- tetragonal Cd4ScZr3 (I4/mmm): PBE, from the Fermi surface mean intraband plasma frequency 2.20 eV
- hexagonal RhZr2 (P6222): PBEsol, from the Fermi surface mean intraband plasma frequency 1.77 eV
- orthorhombic Ba2Ge5Si (Amm2): r2SCAN+rVV10, from the Fermi surface mean intraband plasma frequency 5.78 eV
- KNa2NiGe3 (Cmcm): r2SCAN+rVV10, from the Fermi surface mean intraband plasma frequency 2.65 eV
- half-Heusler AuBiCa: r2SCAN, from the Fermi surface mean intraband plasma frequency 1.76 eV
- Ta3Sn (Pm-3n): r2SCAN, from the Fermi surface mean intraband plasma frequency 3.92 eV
- tetragonal Ta3Te2 (I4/mmm): a sum over the Fermi surface (r2SCAN on LDA's structure, without spin-orbit coupling) mean intraband plasma frequency 4.46 eV, min. plasma freq. over all directions 1.99 eV, largest plasma energy ħω_p along any direction 5.27 eV, rms Fermi velocity 6.30 10⁵ m/s, ρλ 16.4 10⁻¹⁶ Ω m², ρλ figure of merit along the optimum axis 12.0 10⁻¹⁶ Ω m²
- CaCu5-type Fe5Y (P6/mmm): r2SCAN, from the Fermi surface mean intraband plasma frequency 4.23 eV
- Zr2N (P42/mnm): r2SCAN, from the Fermi surface mean intraband plasma frequency 3.98 eV
- trigonal BiTe2 (P-3m1): r2SCAN, from the Fermi surface mean intraband plasma frequency 3.06 eV
- Mo5SiP2 (I4/mcm): r2SCAN, from the Fermi surface mean intraband plasma frequency 3.87 eV
- hexagonal Cu3P (P63/mmc): r2SCAN+rVV10, from the Fermi surface mean intraband plasma frequency 2.67 eV
- K2RhC2 (P-3m1): r2SCAN+rVV10, from the Fermi surface mean intraband plasma frequency 4.07 eV
- cubic GaLi2Mg (F-43m): r2SCAN, from the Fermi surface mean intraband plasma frequency 6.49 eV
- L10 IrTa: r2SCAN, from the Fermi surface mean intraband plasma frequency 7.65 eV
- Y3In5 (Cmcm): r2SCAN, from the Fermi surface mean intraband plasma frequency 3.12 eV
- monoclinic Ni3Pt3Ta2 (P21/m): r2SCAN, from the Fermi surface mean intraband plasma frequency 2.55 eV
- orthorhombic GeRhY (Pnma): a sum over the Fermi surface (r2SCAN on LDA's structure, without spin-orbit coupling) mean intraband plasma frequency 3.14 eV, min. plasma freq. over all directions 2.73 eV, largest plasma energy ħω_p along any direction 3.64 eV, rms Fermi velocity 4.20 10⁵ m/s, ρλ 21.8 10⁻¹⁶ Ω m², ρλ figure of merit along the optimum axis 15.8 10⁻¹⁶ Ω m²
- Rh2Cd5 (Pbam): r2SCAN, from the Fermi surface mean intraband plasma frequency 3.93 eV
- hexagonal RuSc3Te2Y3 (P-62m): r2SCAN, from the Fermi surface mean intraband plasma frequency 1.89 eV
- Ta2Ru3RhB4 (P1): PBE, from the Fermi surface mean intraband plasma frequency 1.76 eV
- Li3Y2IrI4 (R-3m): r2SCAN+rVV10, from the Fermi surface mean intraband plasma frequency 1.16 eV
- hexagonal Ba4CdSn6 (P-6m2): r2SCAN+rVV10, from the Fermi surface mean intraband plasma frequency 1.67 eV
- orthorhombic C4LiSc3 (Immm): r2SCAN, from the Fermi surface mean intraband plasma frequency 3.36 eV